- bare monoclinic HfO2(001), surface Hf atom (bonded to 4 O, and to O of the adsorbate; 0.8 Å below the adsorbate-free surface's top heavy atom) beside intact adsorbed acetylacetone (enol), coverage 0.95 per nm²: HSE06 ΔSCF on r²SCAN+rVV10 geometries (remark: its lab check passed, but had no case like this; the surface is metastable, as it has a lower form; at best metastable, as a reacted form is lower; a bond of the surface opens; less sure for a transition metal in a compound) hafnium 4f7/2 core-electron binding energy shift (ΔCEBE) from the same level in the substrate -0.23 eV
- α-cristobalite SiO2(101) surface with 4.9 single silanol groups per nm², Hf atom (bonded to 4 Cl, and to 2 O of the surface) of intact adsorbed HfCl4, coverage 0.61 per nm²: PBEsol ΔSCF on r²SCAN+rVV10 geometries (remark: not checked against measurements; less sure for a transition metal in a compound) Hf 4f7/2 chemical shift referenced to the hafnium atom bonded to 4 Cl in the free HfCl4 molecule -0.88 eV
- Si(100)-(2×1), with one Cl on each dimer atom, Hf atom (in Br3Hf; bonded to 3 Br, and to Cl of the surface) of reacted HfBr4 (split into Br3ClHf (with Cl from the slab, with no bond to the surface) and Br (on Si)), coverage 0.85 per nm²: PBEsol ΔSCF on r²SCAN+rVV10 geometries (remark: not checked against measurements; other products may be lower; less sure for a transition metal in a compound) Hf 4f7/2 chemical shift referenced to the hafnium atom bonded to 4 Br in the free HfBr4 molecule -1.00 eV
- amorphous Al2O3 with 7.2 F per nm², Hf atom (bonded to 4 Cl, and to F and O of the surface) of intact adsorbed HfCl4, coverage 0.90 per nm²: HSE06 ΔSCF on r²SCAN+rVV10 geometries (remark: not checked against measurements; one small patch, and a learned potential made the glass; the surface is metastable, as it has a lower form; at best metastable, as a reacted form is lower; less sure for a transition metal in a compound) Hf 4f7/2 chemical shift referenced to the hafnium atom bonded to 4 Cl in the free HfCl4 molecule -0.94 eV
- β-Si3N4(0001) slab terminated by 6.0 NH2 and 6.0 NH per square nanometer of surface, Hf atom (bonded to 4 O, and to N of the surface) of intact adsorbed Hf(OEt)4, coverage 0.67 per nm²: PBEsol ΔSCF on r²SCAN+rVV10 geometries (remark: not checked against measurements; less sure for a transition metal in a compound) core-level Hf 4f7/2 binding-energy shift (relative to Hf bonded to 4 O in gaseous Hf(OEt)4) -1.27 eV
- bare (110)-oriented tungsten surface, Hf atom (bonded to 4 Br, and to W of the surface) of intact adsorbed HfBr4, coverage 0.88 per nm²: RPBE ΔSCF on r²SCAN+rVV10 geometries (remark: not checked against measurements; at best metastable, as a reacted form is lower; less sure for a transition metal in a compound) Hf 4f7/2 CLS relative to Hf coordinated to 4 Br in an isolated HfBr4 molecule, with the pre-adsorption surface work function added -3.57 eV